Compound; Symmetry; Case; Theory; Remark; Result
monoclinic HfO2; #14; B at an interstitial site (B_i), net magnetization 1 μB (q = 0), 0 μB (q = -1); HSE; one charge is never the lowest (negative U); "transition level above valence band (0/-1) 4.75 eV; transition level below conduction band (0/-1) 0.97 eV"
clean anatase TiO2(101) surface; -; ordered monolayer of the phosphonic acid C8H19O3P (R-PO(OH)2 → RPO3H* + H*, R = octyl, H* on a surface anion); BEEF-vdW on rev-vdW-DF2 geometries; "this kind of calculation missed its lab check; at one density or more, protons moved, so the layer isn't quite the equation's product"; packing density with the lowest energy per molecule (out of 2.58, 3.45 and 5.17) 2.58 molecules/nm²